Calculated properties

compound	symmetry	system	method	remark	result
amorphous SiO2 with 4.1 OH per nm²	-	band of the antisymmetric Si-O stretch of O bonded to two Si (the lower in wavenumber of 2 such; one mode per cell) at the reacting site after the step O-H* + O-SiH3* → (O)2SiH2* + H2 (earlier: SiH3(NiPr2) binds at O-H and loses NiPr2 as HNiPr2), 1.5 nm² cell	PBEsol	such values missed their lab check in r2SCAN+rVV10; one small patch, and a learned potential made the glass; the product may have lower forms	harmonic normal-mode frequency 1001 cm⁻¹
diamond cubic Si	Fd-3m	N-N pair (N_i–N_i), charge 0, C2h symmetry, local vibrational mode: the 4th highest of 8, shared by the defect's N and N	r2SCAN	-	mode frequency (harmonic) 737 cm⁻¹; ω_harm (¹⁴N → ¹⁵N at both defect N sites) 720 cm⁻¹